According to rev-vdW-DF2//r²SCAN+rVV10, the reaction O-InCl2* + Sb(SiMe3)3 → O-InCl(Sb(SiMe3)2)* + SiMe3Cl (ligand swap with a co-reactant; following O-H* + InCl3 → O-InCl2* + HCl; the grafted In is bonded to one O and one OH of the surface) on α-cristobalite SiO2(101) with 4.9 single Si-OH groups per nm² (in-plane supercell area 1.63 nm²) (remark: not checked against measurements) has a reactant adsorption energy (negative if bound) of -1.47 eV, a ΔE_rxn from the separated reactants to the separated products of -1.28 eV, a reaction energy to the adsorbed product state, referenced to the separated reactants, before desorption of -1.87 eV and an E_des of the gaseous product of 0.59 eV.